Simulation summary

According to WC, a free-standing 2D crystal of Mo1 Se2 Te4 W2 has a VBM depth below vacuum of 4.94 eV.